DFT results

r2SCAN+rVV10 run on free-standing (111) slab of polar orthorhombic (Pca21) Hf0.5Zr0.5O2 with 6 cation layers, polar c axis, alternate Hf and Zr layers, 1 × 2 in-plane cell, OH⁻/H⁺ passivation (2 of each, OH⁻ on the positive face, H⁺ on the negative face), 2 Y-for-Hf substitution and 1 O vacancy per 91 Å² cell, dopants in the middle of the film (remark: not checked against measurements) finished: solution energy relative to bixbyite Y2O3 and monoclinic HfO2 = 0.682 eV per Y